First-principles data

We ran r²SCAN on tetragonal CaRh5P3 in P4/nmm and found that its net spin moment is 0.00 Bohr magnetons per atom.